Na2LiNbO4 (P-6m2) was studied in MACE-MPA-0 (machine-learned potential), where its lowest optical phonon at the zone centre (negative if imaginary) equals -79.98 cm⁻¹.

YSc2N3 (I4/mmm) (+1.6% biaxial strain in the (001) plane) was studied in r2SCAN, where its lowest optical phonon at the zone centre (negative if imaginary) equals 118.4 cm⁻¹.

hexagonal close-packed Ti ((0001) biaxial strain, ε = -0.5%) was studied in GFN1-xTB (tight binding), where its lowest optical phonon at the zone centre (negative if imaginary) equals 151.2 cm⁻¹.

Within PBE+D3(BJ), GaSbSTe2 (R3m) is found to have a lowest optical phonon at the zone centre (negative if imaginary) of 48.81 cm⁻¹.

Within r2SCAN, CaCuP (P63/mmc) (uniaxial [0001] strain of -1.5%) is found to have a lowest optical phonon at the zone centre (negative if imaginary) of 105.4 cm⁻¹.

Within PBEsol, MgSnN2 (I-42d) is found to have a lowest optical phonon at the zone centre (negative if imaginary) of 162.8 cm⁻¹.

Within r²SCAN+D3(BJ), Ga2TeSe (R3m) (-2.4% biaxial strain in the (0001) plane) is found to have a lowest optical phonon at the zone centre (negative if imaginary) of 52.89 cm⁻¹.

Within MACE-MPA-0 (machine-learned potential), a sheet of ZrSe2 (+1.2% uniaxial strain along a shortest lattice vector) is found to have a lowest optical phonon at the zone centre (negative if imaginary) of 116.7 cm⁻¹.

Ga2InPAs2 (I-4m2) was studied in GFN1-xTB (tight binding), where its lowest optical phonon at the zone centre (negative if imaginary) equals 39.24 cm⁻¹.

Within PW91, GeZrO4 (Cmmm) is found to have a lowest optical phonon at the zone centre (negative if imaginary) of 104.7 cm⁻¹.

tetragonal CuI (uniaxial [110] strain of -2%) was studied in LDA, where its lowest optical phonon at the zone centre (negative if imaginary) equals 41.82 cm⁻¹.

Within PET-OMat-S (machine-learned potential), Ru2NiSi6 (I4/mmm) is found to have a lowest optical phonon at the zone centre (negative if imaginary) of 94.63 cm⁻¹.

A sheet of In2SeS (+1.2% biaxial strain in its plane) was studied in PBEsol, where its lowest optical phonon at the zone centre (negative if imaginary) equals 40.68 cm⁻¹.

Within MACE-MPA-0 (machine-learned potential), CoNiP2 (P4/mmm) is found to have a lowest optical phonon at the zone centre (negative if imaginary) of -116.7 cm⁻¹.

Co3Bi2Te2 (C2/m) was studied in MACE-MPA-0 (machine-learned potential), where its lowest optical phonon at the zone centre (negative if imaginary) equals 42.60 cm⁻¹.

A sheet of Bi2Te3 (-1% biaxial strain in its plane) was studied in PBEsol, where its lowest optical phonon at the zone centre (negative if imaginary) equals 38.62 cm⁻¹.

niccolite (NiAs) ((10-10) biaxial strain, ε = -1%) was studied in PBE, where its lowest optical phonon at the zone centre (negative if imaginary) equals 116.1 cm⁻¹.

SC16 GaAs (Pa-3) was studied in revPBE (remark: doubtful), where its lowest optical phonon at the zone centre (negative if imaginary) equals 61.91 cm⁻¹.

SnGeSeTe (R3m) was studied in rVV10, where its lowest optical phonon at the zone centre (negative if imaginary) equals 57.85 cm⁻¹.

Within Stillinger-Weber (force field), CdHgZnSe3 (P3m1) is found to have a lowest optical phonon at the zone centre (negative if imaginary) of 43.32 cm⁻¹.

HfZr3Se8 (P-3m1) (-0.8% biaxial strain in the (0001) plane) was studied in PBE+D3(BJ), where its lowest optical phonon at the zone centre (negative if imaginary) equals 58.56 cm⁻¹.

Within PET-OMat-S+D3(BJ) (machine-learned potential), SnPtS4 (P2/m) is found to have a lowest optical phonon at the zone centre (negative if imaginary) of 102.0 cm⁻¹.

Within LDA, AlN (uniaxial [0001] strain of -1.6%) is found to have a lowest optical phonon at the zone centre (negative if imaginary) of 243.8 cm⁻¹.

Within PET-OMat-S (machine-learned potential), Al3AsSb2 (P-4m2) is found to have a lowest optical phonon at the zone centre (negative if imaginary) of 48.83 cm⁻¹.